We ran rev-vdW-DF2 on a single Ag adatom on TiN(111), with a full layer of O in the places of the next N (remark: the same calculation in r2SCAN+rVV10 missed its lab check on barriers; an idealized termination) and found that its hopping barrier along the easiest diffusion direction is 0.050 eV.

We ran r²SCAN+rVV10 on Pt(MeCp)Me3 adsorbed on bare Pt(111) (coverage 0.94 per nm², intact) (remark: partly dissociated, with a bond stretched by over 18%) and found that its deformation energy of the substrate is 0.21 eV, its adsorbate deformation energy is 2.17 eV, its interaction energy (E_int) of the distorted fragments, adsorbate and surface is -4.03 eV and its nonlocal dispersion component of E_ads is -0.83 eV.

When an H-occupied O vacancy in amorphous Ga-Zn oxide with Ga:Zn = 1:5 (charge -1, with H bonded to Zn at 1.68 Å, Zn at 1.74 Å, and 2.58 Å from the nearest O) is calculated with r2SCAN (remark: a learned potential made the glass; this method's wavenumbers just missed their lab check), the highest harmonic wavenumber of H is 1449 cm⁻¹ and the net atomic charge of H from Bader analysis is -0.46 e.

We ran LDA on HfO2:Y (Pca2₁, 6.25% cation-site substitution, 1.56% of O sites vacant for charge balance) (stress-free, one quasi-random Hf30Y2O63 cell, uniform polarization reversal with the polar and spacer layers swapping roles) (remark: not checked against measurements) and found that its E_reversed − E_initial (dopants fixed in place) is 18.1 meV per formula unit and its ½ΔP on switching, c-axis component is 51.4 μC/cm².